- trigonal Hg3Sr2Ba [P-3m1]: PET-OMAD-S (machine-learned potential) shear modulus (Hill average) 16.21 GPa, Young's modulus (Hill average) 41.01 GPa, highest zone-centre vibration of the computed cell 102.7 cm⁻¹, energy of mixing from SrHg and BaHg in the Pm-3m structure 8.357 meV/atom, Poisson's ratio (Hill average) 0.265, longitudinal speed of sound in a polycrystal 2.513 km/s
- rhombohedral TlSbTe2 [R-3m]: GGA-PBEsol lattice constant a 4.419 Å, lattice constant c 22.98 Å, density 7.451 g/cm³, mean distance to the nearest neighbour 3.133 Å [experiment: a = 4.439, c = 23.2 Å (F5_1), density = 7.34 g/cm³ (X-ray density)]
- tetragonal TcKSe4 [I41/a]: GGA-PBEsol formation energy -0.28 eV/atom
- CrB-type CaSi, at 4 GPa: DFT-LDA (remark: doubtful) mean Fermi velocity 3.402 10⁵ m/s